First-principles data

| Crystal | Symmetry | Case | Method | Result |
|---|---|---|---|---|
| Sr2TeBr2 | R-3m | +2.25% uniaxial strain along [0001], other dimensions held | MACE-MPA-0+D3(BJ) (machine-learned potential) | lowest optical phonon at the zone centre (negative if imaginary) 51.79 cm⁻¹ |
| MnSnS4 | P2/m | +4.5% shear strain between [010] and [001] | r²SCAN+rVV10 | lowest optical phonon at the zone centre (negative if imaginary) 104.3 cm⁻¹ |
| Cd2Cu2SiGe | P-6m2 | - | vdW-DF-cx | lowest optical phonon at the zone centre (negative if imaginary) -66.26 cm⁻¹ |
| TiSn3S6Te2 | P3m1 | - | r²SCAN+D3(BJ) | lowest optical phonon at the zone centre (negative if imaginary) 16.05 cm⁻¹ |
| PtAg5 | P-6m2 | - | PET-MAD-S 1.6 (machine-learned potential) | lowest optical phonon at the zone centre (negative if imaginary) 30.07 cm⁻¹ |
| CrBiO4 | C2/c | - | PET-OMat-S (machine-learned potential) | lowest optical phonon at the zone centre (negative if imaginary) 46.22 cm⁻¹ |
| HfZrRh2As2 | P-4m2 | - | DFT-PBEsol | lowest optical phonon at the zone centre (negative if imaginary) 127.9 cm⁻¹ |
| In4AlAs3Sb2 | Imm2 | - | DFT-PBEsol | lowest optical phonon at the zone centre (negative if imaginary) 32.79 cm⁻¹ |
| MgSnBi2 | I-42d | - | DFT-PBEsol | lowest optical phonon at the zone centre (negative if imaginary) 16.43 cm⁻¹ |
| HfWZr2C4 | Pmmm | - | PET-OMat-S (machine-learned potential) | lowest optical phonon at the zone centre (negative if imaginary) 80.74 cm⁻¹ |
| CdAlGaSe3Te | P1 | +3% biaxial strain in the (100) plane, other dimensions held | DFT-PBEsol | lowest optical phonon at the zone centre (negative if imaginary) 56.48 cm⁻¹; mean electronic relative permittivity 7.400; long-wavelength refractive index (mean over directions) 2.720 |
| K4AuCl3 | Pm-3m | - | DFT-PBEsol | lowest optical phonon at the zone centre (negative if imaginary) 31.48 cm⁻¹; mean electronic relative permittivity 2.750; long-wavelength refractive index (mean over directions) 1.658; birefringence (extraordinary less ordinary index) 0.000 |